Computed values

Within r2SCAN+rVV10, HNEtMe adsorbed on α-cristobalite SiO2(101) with 4.9 single silanols per nm² (coverage 0.61 per nm², intact) (remark: this method missed its lab check; at best metastable, as a reacted form is lower in r2SCAN+rVV10) is found to have an adsorption energy E_ads (negative = exothermic) of -0.99 eV.
GeCl4 adsorbate on a hydroxylated TiO2(001) anatase surface with a terminal OH coverage of 4.7 per nm² (molecularly adsorbed at 0.78 per nm²) was studied in ωB97M-V//r2SCAN+rVV10 (remark: not checked against measurements; the real surface's reconstruction is left out), where its adsorption energy E_ads (negative = exothermic) equals -0.53 eV.
Within RPBE//rev-vdW-DF2, SiHI3 adsorbed on Si-terminated C54-TiSi2(111) (remark: the same calculation in rev-vdW-DF2 missed its lab check; some starts fell apart, so it may be short-lived) is found to have an E_ads (negative if bound) of 0.43 eV and an E_form (ref. HI(g), SiH4(g), H2(g)) of -1.38 eV.
propene adsorbed on hydroxylated α-Al2O3(0001), with 15.3 bridging OH per nm² (molecularly adsorbed at 0.73 per nm²) was studied in HSE06-D3//r2SCAN+rVV10 (remark: not checked against measurements), where its adsorption energy E_ads (negative = exothermic) equals -0.44 eV.